Hf₆Rh₅Zn [No. 71] | DFT (r2SCAN) | ħω_p (intraband, unscreened) 3.74 eV | lowest bare plasma energy over all polarisations 3.10 eV | lowest-energy plasmon 12.56 eV | plasmonic figure of merit −ε′/ε″ at 633 nm 0.46 | percentage of solar radiation absorbed by an opaque slab 40 % | T_lum (film thickness 10 nm) 43 %